Calculated properties

1. ScNiSn [Pnma]: r²SCAN bulk modulus B0 109 GPa
2. LiGaNpCl6 [P42nm]: r²SCAN+U Ga quadrupolar coupling constant CQ (absolute value) 1.61 MHz, maximum gallium nuclear quadrupole resonance (NQR) frequency 0.817 MHz